DFT results

Crystal	Space group	System	Method	Remark	Result
TiCu$_{2}$Al	P4/mmm	-	HSE06	doubtful	elastic constant C12 76.60 GPa
MnNi$_{2}$Li	Fm-3m	fixed MnPd$_{2}$Li cell	PBEsol	-	elastic constant C12 29.05 GPa; elastic constant C44 51.52 GPa; largest spin moment on one atom 3.544 μB; Poisson's ratio (Hill average) 0.184; longitudinal speed of sound in a polycrystal 3.802 km/s; transverse speed of sound in a polycrystal 2.365 km/s